Calculated properties

At the HSE06 on r2SCAN+rVV10 geometries level, an unsupported (001) nanosheet comprising 6 cationic layers of t-ZrO2 (P42/nmc) (Miller indices referred to a 3.6 × 3.6 × 5.2 Å cell, 1 NH3 adsorbed per 26 Å² surface cell on each side) (remark: not checked against measurements; the film left that phase as it relaxed, and what it became depends on the search; sensitive to the arrangement of H; the k-mesh can miss a band edge) shows an ionisation potential averaged over the two faces of 6.07 eV, a mean electron affinity of the two faces of 0.62 eV and a theoretical Eg (counting any surface states) of 5.5 eV.
According to HISS, oxygen interstitial near the heterointerface of an amorphous HfO2 film on amorphous InGaZn4O7 (0.1 Å from interface 2 in a-HfO2, bonded to 1 O for q = +2 and to 2 Hf + 1 In for q = -2) (remark: one site in one model; a metastable level in HSE06; the defect moves or rebonds away from this site; not converged with the cell's size; its depth differs with its charge; the same calculation in HSE06 missed its lab check) has a (-1/-2) charge transition level above the VBM of amorphous InGaZn4O7 of 1.28 eV.
At the rev-vdW-DF2 level, the TiF4 adsorbate on a C54-type TiSi2(111) slab with Si termination and 3.7 preadsorbed N(CH3)2 per nm² (surface cell area 1.36 nm²) shows a length of the Ti–F bond in the adsorbed state of 1.78 Å.
According to DFT-PBEsol, cobalt volume diffusion in crystalline fcc iridium (remark: the same calculation in r2SCAN missed its lab check) has an activation energy for diffusion (including any defect formation energy) of 4.36 eV.
According to r2SCAN molecular dynamics, one impact of a neutral 25 eV He atom on pristine tungsten (100) surface (normal incidence, impact parameters 1.86 and 1.91 Å to two top-layer W atoms, slab at 0 K, depth measured from the topmost host atom, positive inward) (remark: one trajectory, not a mean) has a PE gain (t = 12.3 fs) of 12.23 eV, a PE gain (t = 14.8 fs) of 7.79 eV, a PE gain (t = 38.7 fs) of 22.33 eV, a PE gain (t = 49.2 fs) of 12.45 eV, a PE gain (t = 91.6 fs) of 15.67 eV and a PE gain (t = 149.1 fs) of 14.43 eV.
At the r2SCAN+rVV10 level, a shorted capacitor of wurtzite Al0.67Sc0.33N (0001) on Ti-ended TiN(111) and under W(110) (8 cation planes thick, ordered alloy with zigzag chains of the rarer cation, rock-salt TiN and bcc W strained to fit the film, abrupt single-domain model, polarized toward the top interface) (remark: not checked against measurements; the bottom electrode is strained by up to 5.6%) shows a through-thickness electric field in the film (positive along P, negative against it) of 4.7 MV/cm.
According to harmonic transition-state theory on RPBE//rev-vdW-DF2, the reaction Al(N(CH3)2)3* → Al(N(CH3)2)2* + N(CH3)2* on Al-terminated θ-CuAl2(001) precovered with 3.3 (Cp) per nm² (surface cell area 1.83 nm²) (remark: the surface itself rearranges; the layer rearranges into a higher form than its reference, and a lower one may exist; the search may have missed a lower arrangement of the layer; may be too fast, as any rise to the separated fragments isn't counted) has a log10 of the reactive sticking coefficient at 300 °C, neglecting site blocking by the layer of -32.9.
At the r2SCAN-D4//ωB97X-D3(BJ) level, the reactant complex of the gas-phase oxidative addition Ru(Me-amd)2(CO) + SiH2Cl2 → RuH(Me-amd)2(SiHCl2)(CO) (singlet; Me-amd: N,N'-dimethylacetamidinate) (remark: not checked against measurements) shows an enthalpy relative to the separated reactants at 298 K of -73.9 kJ/mol.
At the rev-vdW-DF2//r2SCAN+rVV10 level, the etch step (*P)2(*PBr)GaBr → the surface without it + GaBr(g) (GaBr leaving; once the site has reacted with 1 Br2) on bare (110) facet of GaP (1.25 nm² surface cell) (remark: not checked against measurements; it's only for a move to another site) shows a ΔE to the adsorbed final state, prior to desorption of 1.36 eV.
According to RPBE, P on Ge's site next to interstitial O in diamond-cubic Ge (Fd-3m) (at the measured lattice, charge +1, Cs symmetry) has a defect bond length d_O-P from a single-k-point calculation in the 64-site supercell of 1.593 Å.
According to RPBE//rev-vdW-DF2, the reaction Rh(MeCp)(chd)* + O* → Rh(chd)* + cyclo[C(CH3)(O)CHCHCHCH]* on Rh(111) precovered with 7.6 O per nm² (1.57 nm² cell, chd: 1,3-cyclohexadiene) (remark: includes a transfer of charge that depends on the cell, and is probably overstated; the layer has a lower arrangement that the search missed; the barrier may be too high, as the path starts above the reactants' lowest state; the layer rearranges into a higher form than its reference, and a lower one may exist; the search may have missed a lower arrangement of the layer; the path may rise further; only an estimate, as no saddle converged) has a ΔE‡ from the separately adsorbed reactants of 3.36 eV.
According to transition-state theory on r2SCAN+rVV10 with RPBE's prefactor, a single Ta adatom on Co(0001) under 1.5% of biaxial tension (remark: not checked against measurements) has an adatom hop rate per path along the easy diffusion direction at 25 °C of 6.4e+07 s⁻¹, an adatom hop rate per path along the easy diffusion direction at 100 °C of 5.2e+08 s⁻¹, an adatom hop rate per path along the easy diffusion direction at 250 °C of 5.6e+09 s⁻¹ and an adatom hop rate per path along the easy diffusion direction at 400 °C of 2.1e+10 s⁻¹.
According to LAK on r2SCAN geometries, an In atom (neighbours O at 2.13, 2.18, 2.22, 2.40 and 2.44 Å; H at 1.81 Å; nearest metal In at 3.05 Å; 1.81 Å from the defect) at interstitial H (charge -1; as H on metal; nearest metals In at 1.8 Å, In at 2.0 Å, In at 2.9 Å, In at 3.1 Å and In at 3.1 Å) in amorphous In2O3 (remark: such values missed their lab check, which had only other elements; a learned potential made the glass; usually not the lowest form at this charge; includes a lasting rearrangement of the glass) has a QCC C_Q for In-115 of -325 MHz and a quadrupole asymmetry parameter η of 0.83.
According to DFT-PBEsol, the band of the umbrella of CH3 bonded to N (6 modes per cell) at the reacting site after the step O-H* + Hf(NMe2)4 → O-Hf(NMe2)3* + HNMe2 on Si0.5Ge0.5(100) decorated with OH on each dimer's Si atom and H on its Ge atom, zigzag along the row (cell area 1.2 nm²) (remark: one random arrangement of the alloy; the product may have lower forms) has a harmonic band position averaged over modes with intensities as weights of 1387 cm^-1.
At the RPBE//rev-vdW-DF2 level, the reaction ZrCpCl2* + AlH3Cl* → ZrHCpCl2* + AlH2Cl* on Al-terminated D023-ZrAl3(110) (remark: this method puts whole depositions too far uphill) shows a reaction energy E_rxn, non-interacting separate adsorbates of -0.53 eV.
According to DFT-r2SCAN, the 3C polytype of SiC (F-43m) with oxygen substituting for 3.12% of the carbon at a dopant density of 1.5×10²¹ cm⁻³ (regular array of uncharged dopant atoms, r2SCAN-optimized cell of the undoped host, site point group 3m) (remark: not checked against measurements; another form is close in energy, and other methods may prefer it) has a solute lattice expansion coefficient (linear strain per solute number density) of -0.12 Å³ and a theoretical change in Eg due only to the lattice strain from the dopants of 0.000 eV.
At the LAK on r2SCAN geometries level, MgZnO2, Pmc2₁ phase, with 6.25% of Mg replaced by Mo (1.3 × 10^21 cm^-3) (ordered alloy, periodic array of neutral dopants, at the undoped r2SCAN lattice, site symmetry 1, no spin-orbit coupling) (remark: not checked against measurements; another form is close in energy, and other methods may prefer it) shows a band velocity at the Fermi surface normalized to the undoped band's (corrected for the dopant array's band folding) of 0.89, an unfolded spectral weight at the Fermi wave vector kF of 87 %, a Mo-projected weight of the band at EF of 10 % and a site-projected band weight at the Fermi surface (replaced atom, before doping) of 0.6 %.
At the DFT-r2SCAN level, an added oxygen atom in amorphous Pd80Si20 (mean across simulation boxes, uncorrected for zero-point motion) (remark: not checked against measurements; for H in metallic glasses such barriers are mostly above the measured ones; a learned potential made the glass) shows a permeation activation energy (per atom, referenced to gas-phase triplet O2) of 0.62 eV and an activation energy for diffusion Qd of 1.44 eV.
At the PBEsol ΔSCF on r2SCAN+rVV10 geometries level, a Cl atom (bonded to W, and to Ni of the surface; one of 2 alike) of intact adsorbed WCl5 on bare NiSi (010) substrate (Pnma axes, b < a, c) (surface concentration Γ = 0.89 nm⁻²) (remark: its lab check passed, but had no case like this; the thin slab distorts; the surface is metastable, as it has a lower form; at best metastable, as a reacted form is lower) shows an EB(Cl 2p3/2) (EF = 0, calibrated to one experimental line) of 198.33 eV.
According to DFT-HSE06, Si on Hf's site next to interstitial O in HfZrO4 (Pc) (polar orthorhombic phase, Hf and Zr in alternate (001) planes, charge +1, spin 1/2, about C1 symmetry, nucleus: O with 2 Zr at 2.11 to 2.29 Å and 2 Hf at 2.16 to 2.27 Å, 3.51 Å from the atom with the most spin) (remark: this charge is never the stable one) has a principal component of A(¹⁷O) with the smallest absolute value of -2.51 MHz, a ¹⁷O HFC principal value Aii (second largest in magnitude) of -2.54 MHz, an oxygen-17 hyperfine interaction tensor eigenvalue farthest from zero of -15.8 MHz and a core contribution to the ¹⁷O Fermi contact term of 3.55 MHz.
At the DFT-PBEsol level, the band of the Si-H stretch of SiH bonded to three Si (one mode per cell) at the reacting site after the step Cl* + H* → HCl(g) (at two top atoms that face each other across a trough (Ge-Cl and Ge-H)) on otherwise hydrogen-covered silicon (110) face (cell area 1.3 nm²) (remark: the product may have lower forms) shows an ω_harm of 2084 cm^-1.
According to PBE0-D3(BJ)/SMD//B3LYP-D4, the aqueous reaction HOOCCOOH + Ge(OH)3(OSiH3) → Ge(OH)3(OC(O)(C(O)(OH))) + SiH3(OH) (undissociated molecules at 1 mol/L in pure water, no explicit solvent) (remark: checked against only a few measurements) has a free energy of reaction ΔGr (T = 25 °C) of 12.7 kJ/mol.
At the rev-vdW-DF2 level, an ordered monolayer of the thiol C11H24S (R-SH → RS* + ½ H2, R = undecyl) on pristine (110) facet of Ta (molecular coverage 3.72 nm⁻², 2 per periodic cell) (remark: this kind of calculation missed its lab check; such tilts were far too large) shows a mean chain tilt from the substrate normal of 49 degrees.
At the DFT-r2SCAN level, an ordered alloy with Co substituting for 1 of 8 Ti atoms in TiN (Fm-3m) (neutral Ti7CoN8 cell of symmetry Fm-3m, in tension along [100], other stresses relaxed) shows a volume strain εV in tension at ε = 1% of 0.6 %, a volume strain εV in tension at ε = 2.5% of 1.5 %, a volume strain εV in tension at ε = 5% of 3.1 %, a volume strain εV in tension at ε = 7.5% of 4.8 %, a volume strain εV in tension at ε = 10% of 6.5 % and a volume strain εV in tension at ε = 12.5% of 8.2 %.
According to PBEsol ΔSCF on r2SCAN+rVV10 geometries, an N atom (in C2H6N; bonded to 2 C, and to In of the surface) of the adsorbed product of the step Hf(NMe2)4 → Hf(NMe2)3* + NMe2* on clean InAs(110) slab (surface concentration Γ = 0.64 nm⁻²) (remark: its lab check passed, but had no case like this; the product may have lower forms) has a N 1s binding energy (referenced to the vacuum level of the adsorbate-free surface, calibrated to one measured line) of 401.82 eV.
According to binary-encounter-Bethe (BEB) theory on G0W0 levels//ωB97X-D3(BJ), gaseous HfCpMe2 (name: (cyclopentadienyl)dimethylhafnium) (remark: not checked against measurements) has a total electron impact ionisation cross-section at 8 eV of 0.463 Å², a total electron impact ionisation cross-section at 10 eV of 1.31 Å², a total electron impact ionisation cross-section at 12 eV of 2.94 Å², a total electron impact ionisation cross-section at 15 eV of 5.95 Å², a total electron impact ionisation cross-section at 20 eV of 11.4 Å² and a total electron impact ionisation cross-section at 30 eV of 18.7 Å².
At the HSE06 ΔSCF on r2SCAN geometries level, the nearest metal to an H on metal at an O vacancy holding two H (charge 0) in amorphous In-Ga-Zn-O (In:Ga:Zn = 1:3:6) (remark: not checked against measurements; a learned potential made the glass; some sites include a lasting rearrangement of the glass) shows a mean shift in Ga 2p core-electron binding energy (ΔCEBE) across 7 sites where the atom is gallium, measured from that element's average in the defect-free film of 0.16 eV, a lowest Ga 2p chemical shift from the mean gallium binding energy in the defect-free film (7 sites where the atom is gallium) of -0.29 eV, a maximum ΔEB(Ga 2p) over 7 Ga-occupied sites, referenced to the mean for Ga in the defect-free film of 0.52 eV and a 1-standard-deviation spread of the Ga 2p XPS chemical shift over the 7 sites at which that atom is gallium of 0.28 eV.
At the RPBE//rev-vdW-DF2 level, Al(N(CH3)2)3 adsorbed on Al/Sc-terminated Al3Sc(111) precovered with 2.0 (MeCp) per nm² (surface cell area 2.03 nm²) (remark: the same calculation in rev-vdW-DF2 missed its lab check on clean surfaces; the surface itself rearranges) shows an Ead (negative = bound) of 1.02 eV and an adsorption energy penalty vs. the clean surface (positive = weaker binding) of 1.34 eV.
At the PBEsol on rescaled r2SCAN geometries level, the F-N complex (off-center substitutional F at the Al site, interstitial N) in Al (Fm-3m) (108-site cell, d(F–N) = 2.69 Å, 1 host neighbor in common, CN(F–Al) = 3, CN(N–Al) = 4) (remark: not checked against measurements; may include binding to the vacancy beside F; the interaction reaches far, so further shells and periodic images may matter) shows a binding energy of the complex (positive if association is favoured) of 0.296 eV.
According to rev-vdW-DF2, the band of the C-C stretch of CH bonded to two C and Hf (the lower in wavenumber of 2 such; one mode per cell) at the reacting site after the step O-H* + O-Hf(C5H5)(NMe2)2* → (O)2Hf(C5H5)(NMe2)* + HNMe2 (earlier: HfCp(NMe2)3 binds at O-H and loses NMe2 as HNMe2) on amorphous SiO2 slab bearing 4.1 OH per square nanometer of surface (cell area 1.5 nm²) (remark: not checked against measurements; one small patch, and a learned potential made the glass; the product may have lower forms) has an IIR per cell (E ⊥ surface) of 2.1 km/mol.
According to HSE06 ΔSCF, a Ga atom (bonded to 3 As at 2.45 to 2.57 Å and 1 S at 2.52 Å; bonded to the added S; 2.6 Å into the In0.5Ga0.5As from the interface) at an As dangling bond (backed by one As, one Ga and one In) with S in place of the As (charge 0; 1.3 Å into the In0.5Ga0.5As from the interface) in a stack of Al2O3 on As-terminated In0.5Ga0.5As(001) (remark: atoms' shifts narrowly missed their lab check; one small model of the interface; the alloy is an ordered stand-in) has a Ga 2p binding energy shift with respect to the same atom without the defect of 0.13 eV.
At the DFT-r2SCAN level, an In atom (bonded to 4 O at 2.01 to 2.08 Å) in amorphous In-Ga-Zn-O (In:Ga:Zn = 3:1:1) (quenched, defect-free, sample ID 8) (remark: such values missed their lab check, which had only other elements; a learned potential made the glass) shows a QCC C_Q for In-115 of -140 MHz and a quadrupole asymmetry parameter η of 0.48.